Calculated properties

Within B3LYP-D4/C-PCM, the second transition state in the aqueous cleavage of the In-O bond of In(OH)2(H2O)-OSi(OH)3 (a cluster model of a silicate of In) by HF with H3O⁺ (3 further explicit waters, etchant at 1 mol/L, its parts already together, a path on which the metal first binds the new group; at this point: 2 H transfers) is found to have an In(central)–O(leaving) bond length of 2.196 Å and a magnitude of the imaginary vibrational frequency of 831 1/cm. Within B3LYP-D4/C-PCM, intermediate 3 for the HF2⁻-mediated scission of the In–O bond in InCl2(H2O)–OIn(OH)2(H2O) (model cluster for In2O3) in water (3 further explicit waters, etchant at 1 mol/L, a path on which the metal first binds the new group; at this point: with the bond whole and a new group other than water on the metal) is found to have an In(central)–O(leaving) bond length of 2.408 Å. the transition state in the aqueous cleavage of the In-O bond of In(OH)2(H2O)-OSn(OH)3 (a cluster model of an oxide of In, Ga, Zn or Sn, such as IGZO or ITO) by water (3 further explicit waters, in pure water, hydrolysis; at this point: In-O breaks) was studied in B3LYP-D4/C-PCM, where its In(central)–O(leaving) bond length equals 3.076 Å and its magnitude of the imaginary vibrational frequency equals 47 1/cm.